Computed values

[LAK] tetragonal zircon bismuth vanadate, cobalt substitutional on bismuth, x_Co = 25%: theoretical widest gap near the Fermi level = 1.179 eV, theoretical gap between filled and empty levels = 1.179 eV
[HSE06] rhombohedral ordered In₀.₅Ga₀.₅AlO₃ (R3m), lead substitutional on indium, 1 of 4 replaced: theoretical widest gap near the Fermi level = 2.049 eV, theoretical gap between filled and empty levels = 0.000 eV